Simulation summary

Crystal; Space group; Theory; Calculated E_g [eV]
monoclinic AlLiMg2Se4; #8; DFT-PBEsol; 1.85